DFT results

We ran HSE06-D3(BJ)//r2SCAN+rVV10 on MoO2Cl2 adsorbed on a full inhibitor layer of benzotriazole (bound by benzotriazole + OH* → C6H4N3* + H2O; 3.6 per nm²) on amorphous Al2O3 with 7.2 OH per nm² (1.11 nm² cell) (remark: not checked against measurements; one patch of a glass that a learned potential made; the slab has a lower form) and found that its molecular adsorption energy (negative if bound) is -0.60 eV.

When an isolated neutral Si–Ir atom pair (interaction energy as a fraction of the bare internuclear repulsion, lowest state identified) is calculated with scalar-relativistic r2SCAN (remark: not checked against measurements; lacks spin-orbit coupling, which matters here), the screening function (1.5 Å apart) is 0.000591, the screening function (1.6 Å apart) is 0.000144, the screening function (1.8 Å apart) is -0.000415 and the screening function (2 Å apart) is -0.000665.